Calculated properties

Calculations on the gas-phase dissociative electron attachment e⁻ + Si(NMe2)3(OEt) → Si(NMe2)2(OEt) + NMe2⁻ with r2SCAN-D4//ωB97X-D3(BJ) (remark: not checked against measurements) yield a thermochemical threshold energy at 0 K of 3.48 eV.
Calculations on an O atom (bonded to 3 In; 3.75 Å from the defect) at interstitial H (charge -1; as a hydroxyl; nearest metals Zn at 2.6 Å, In at 2.7 Å, In at 2.8 Å, In at 3.0 Å and Ga at 3.2 Å) in amorphous In-Ga-Zn oxide (In:Ga:Zn = 2:2:1) with r2SCAN (remark: not checked against measurements; a learned potential made the glass; metals trap two of the electrons, and in HSE06 such forms are almost never as stable as charge +1; includes a lasting rearrangement of the glass; without the cell's charged background, about 0.2 eV higher per unit of positive charge; with the core hole its sign may differ) yield an initial-state O 1s binding-energy shift (relative to its element's mean in the defect-free film) of -0.10 eV and an initial-state O 1s binding-energy shift (relative to the same atom without the defect) of 0.09 eV.
With harmonic transition-state theory on r2SCAN+rVV10//rev-vdW-DF2, we obtain for the reaction Mo(CH3C(CH2)(CH3)N)((CH3)3CN)* → Mo((CH3)3CN)* + CH3C(CH2)(CH3)N* on Si-terminated Mo3Si(110) (remark: the same calculation in rev-vdW-DF2 missed its lab check on barriers) a log10 of the forward rate constant in s⁻¹ (200 °C) of 2.4, a log10 of the forward rate constant in s⁻¹ (300 °C) of 4.3, a log10 of the forward rate constant in s⁻¹ (400 °C) of 5.7 and a log10 of the backward rate constant in s⁻¹ (300 °C, per site at unit coverages) of 4.7.
With RPBE//r2SCAN+rVV10, we obtain for the etch step (*Si)SiCl3 + HCl(g) → *SiH + SiCl4(g) (HCl breaking the last Si-Si back bond; once the site has reacted with 2 HCl) on H-terminated Si(111) with one H per top-layer Si atom (simulation cell with a 1.15 nm² cross-section parallel to the surface) (remark: not checked against measurements) an adsorption energy before reaction (negative if bound) of 0.04 eV and a reaction energy (from the separated reactants to the separated products, at the best site found) of -1.93 eV.
With r2SCAN+rVV10, we obtain for paired Sc_Ga and V_N at the 180° DW on (21-30) in wz-GaN (IDB* wall with one kink per 2.5 unit cells, moving by kink propagation, q = +1, defect sites (0.333, 0.667, 0) and (-0.333, 0.333, 0) in the non-polar parent cell, wall area per defect 87 Å²) a shortest bond of Sc (at its best place at the wall) of 2.01 Å, a Bader charge of Sc (at its best place at the wall) of 1.84 e, a shortest bond of Sc (in its preferred domain) of 2.02 Å and a Bader charge of Sc (in its preferred domain) of 1.83 e.
Calculations on the reaction aniline → NHPh* + H* (by N-H scission, opening one of the surface's Si-O bonds) on Si-CH<sub>3</sub>-terminated amorphous SiO<sub>2</sub> (4.1 groups per nm²) (1.45 nm² supercell, gas pressure 10 Pa) with transition-state theory on ωB97M-V//r2SCAN+rVV10 (remark: r2SCAN+rVV10 missed its lab check on sticking probabilities; may include the release of crowding strain; one patch of a glass that a learned potential made; the saddle covers only part of the step; the slab may have a lower form) yield a Arrhenius activation energy of the reaction from the adsorbed state (250 °C) of 1.23 eV, a log10 of the rate constant of the reaction from the adsorbed state in s⁻¹ (250 °C) of -0.3, a log10 of the reverse rate constant in s⁻¹ (250 °C) of 4.5 and a log10 of the forward rate per site in s⁻¹, ignoring the reverse reaction (250 °C) of -5.0.
With r2SCAN+rVV10, we obtain for Te-doped anatase TiO<sub>2</sub> (1 Te replacing Ti per 8 f.u.) (stress-free, space group Cm) (remark: not checked against measurements) a mean bond length of Ti of 1.944 Å, a shortest bond of Ti of 1.815 Å, an effective coordination number of Ti of 5.7, a largest displacement of Ti from its ideal site of 0.21 Å, a mean bond length of Te of 2.044 Å and a shortest bond of Te of 1.926 Å.
Calculations on the gas-phase reaction Ta(NtBu)(NEtMe)3 → Ta(NtBu)H(NEtMe)2 + MeN=CHMe with transition-state theory on ωB97M(2)//PBE0-D3(BJ) (remark: not checked against measurements) yield a log10 of the high-pressure rate constant in s⁻¹ (200 °C) of -7.4, a log10 of the high-pressure rate constant in s⁻¹ (300 °C) of -3.8 and a log10 of the high-pressure rate constant in s⁻¹ (400 °C) of -1.2.
With r2SCAN, we obtain for an O atom (bonded to 3 In and 1 Zn; 3.53 Å from the defect) at interstitial H (charge +1; as a hydroxyl; nearest metals In at 2.5 Å, Zn at 2.5 Å, Zn at 2.7 Å, Zn at 2.7 Å and In at 2.7 Å) in amorphous InGaZnO4 (cooled at 270 K/ps) (remark: such values missed their lab check; a learned potential made the glass) a quadrupole coupling C_Q of ¹⁷O of 1.78 MHz and a field-gradient asymmetry η of 0.69.
With rev-vdW-DF2, we obtain for the NiSi(111) surface reaction SiI<sub>2</sub>N(C(CH<sub>3</sub>)(NCH(CH<sub>3</sub>)<sub>2</sub>))(CH(CH<sub>3</sub>)<sub>2</sub>) → iPr-amd + SiI<sub>2</sub> (Ni/Si termination, all species adsorbed) (iPr-amd: N,N'-diisopropylacetamidinate) (remark: not checked against measurements; the surface itself rearranges; a bond is so stretched that an adsorbate may be little more than its pieces) a reaction energy (each species adsorbed separately) of -0.68 eV.
With r2SCAN+rVV10, we obtain for the reaction Si-C + H2S → Si-SH + H-C of one molecule with one Si-C bond in amorphous hydrogenated silicon carbonitride (a-SiCN:H) containing 39 at.% hydrogen (Si<sub>36</sub>N<sub>22</sub>C<sub>28</sub>H<sub>54</sub> model) (TS structure, single representative site, starting from Si-C length 1.84 Å, attacked Si coordination 2 N + 2 C, leaving C coordination 2 H + 2 Si, angles at C of 106, 113 and 114 deg to the bond) (remark: the glass is a bond-switching model) a Bader charge of the attacked Si of 2.87 e, a Bader charge of the leaving C of -1.21 e, a Bader charge of the molecule's S of -0.50 e and a Bader charge of the transferred H of 0.10 e.
Calculations on the gas-phase ligand exchange RhF6 + AlCl3 → RhClF5 + AlCl2F with ωB97X-D3(BJ) yield a Rh-F distance (reacting bond in the first reactant) of 1.81 Å, a Rh-F Mayer bond order (reacting bond in the first reactant) of 0.90, a Hirshfeld charge on the Rh in the first reactant of 1.05 e, a Al-Cl distance (reacting bond in the second reactant) of 2.07 Å, a Al-Cl Mayer bond order (reacting bond in the second reactant) of 1.27 and a Hirshfeld charge on the Al in the second reactant of 0.54 e.